Calculated properties

## amorphous oxide of In and Zn in the atomic ratio 1:2, O atom (bonded to 4 Zn; 3.14 Å from the defect) at an O vacancy (charge 0; the missing O was bonded to 1 In and 2 Zn; nearest metals Zn at 1.6 Å, Zn at 1.6 Å, In at 1.9 Å, Zn at 3.3 Å and Zn at 3.4 Å)
r2SCAN meta-GGA results
remark: such values missed their lab check; a learned potential made the glass
quadrupole coupling C_Q of ¹⁷O: 2.39 MHz
field-gradient asymmetry η: 0.40

## InGaZnO4, O primary knock-on atom (PKA), layered, Ga/Zn ordering, b < a < c, PKA with 3 In and 1 Zn nearest neighbours, 182 atoms at 0 K, fired roughly 3° away from [100], 60° from the closest bond, track passing 0.9 Å from the In atom 3.9 Å ahead, one simulation of a 14.3 eV kick
r2SCAN molecular dynamics results
kinetic energy of the struck atom (at 2.57 fs): 13.76 eV
kinetic energy of the struck atom (at 4.29 fs): 13.00 eV
kinetic energy of the struck atom (at 6.02 fs): 12.10 eV
kinetic energy of the struck atom (at 8.72 fs): 10.73 eV
kinetic energy of the struck atom (at 12.56 fs): 8.88 eV
kinetic energy of the struck atom (at 19.03 fs): 5.47 eV

## Sb_4 cluster on a 1T-PtSe2 monolayer, lowest in energy among the heaped or upright isomers
r2SCAN+rVV10 results
shortest Sb-Sb distance within the cluster: 2.82 Å
shortest distance to a surface Se atom: 3.73 Å
net Bader charge on the cluster: 0.11 e
net Hirshfeld spin moment on the cluster: 0.0 μB
adhesion energy against the free cluster frozen in this shape (positive if bound): 0.61 eV

## the gas-phase dissociative ionization e⁻ + SnMe3(OSiH3) → SnMe2(OSiH3)⁺ + CH3 + 2 e⁻
CCSD(T)//ωB97X-D3(BJ) results
remark: not checked against measurements
thermochemical threshold energy at 0 K: 9.70 eV

## beta-Ga2O3 (C2/m, #12), hafnium–magnesium defect pair (Hf(Ga)–Mg(Ga)), charge +1, spin 1/2, on the Ga site with 6 O at a mean 2.00 Å and the Ga site with 6 O at a mean 2.00 Å, about C1 symmetry, nucleus: Mg with 6 O at 1.98 to 2.12 Å, part of the defect, 2.12 Å from the atom with the most spin
r2SCAN on HSE06 geometries results
net spin on the atom (in its Voronoi cell): -0.004 electrons

## rutile TiO2, nickel incorporated on the titanium sublattice, charge q = +2, electron spin 1, symmetry ≈ Cs
DD-PBE0 on HSE06 geometries results
remark: a lower, rearranged state exists; the ground state is unsure
net spin on all the Ni atoms: 0.01 electrons
net spin on all the O atoms: 2.09 electrons
net spin on all the Ti atoms: -0.10 electrons

## pristine InP (110) facet, surface P atom (bonded to H and 3 In; 0.3 Å below the adsorbate-free surface's top heavy atom) beside the adsorbed product of the step N2H4 → NHNH2* + H* (N2H4 dissociates at a bond to H), coverage = 0.68/nm2
r2SCAN ΔSCF on r2SCAN+rVV10 geometries results
remark: its lab check passed, but had no case like this; the product may have lower forms
core-level P 2p3/2 binding energy (from the vacuum level of the adsorbate-free surface, calibrated to one measured line): 134.17 eV
core-level P 2p3/2 binding-energy shift (relative to the substrate's own line): 0.85 eV
initial-state part of the P 2p3/2 shift (relative to the substrate's own line): 0.46 eV
final-state (screening) part of the P 2p3/2 shift (relative to the substrate's own line): 0.39 eV

## the reaction SiBr4* → SiBr3* + Br* on Si-terminated Mo5Si3(110)
optB88-vdW//rev-vdW-DF2 results
remark: the same calculation in rev-vdW-DF2 missed its lab check
activation barrier from the adsorbed reactant: 0.27 eV
energy of the transition state relative to the gas-phase reactant: -0.35 eV